Calculated properties

monoclinic ZrO2, complex formed by oxygen-site nitrogen and zirconium-site magnesium, C1-symmetric defect at the 3-fold O site, q = +3 | RPBE at r²SCAN's lattice | ⟨d(N–O)⟩ over 2 O neighbors of the defect N: 1.285 Å
polar orthorhombic HfO2 in Pca21, orthorhombic, complex formed by hafnium-site scandium and oxygen-site nitrogen, C1-symmetric defect at the 3-fold O site, q = +2 | DFT-r2SCAN | ⟨d(N–O)⟩ over 2 O neighbors of the defect N: 1.468 Å | total spin magnetic moment: 0 μB
ordered Hf0.5Zr0.5O2 in Pc, monoclinic, complex formed by hafnium-site strontium and oxygen-site nitrogen, C1-symmetry defect of charge +1 at a 3-fold coordinated oxygen site, polar orthorhombic structure with alternating (001) layers of hafnium and zirconium | RPBE at r²SCAN's lattice | ⟨d(N–O)⟩ over 2 O neighbors of the defect N: 1.475 Å